compound & space group & functional & volume [Å³ per atom] \\
\hline
LaSiO & Cmcm & r2SCAN meta-GGA & 20.4 \\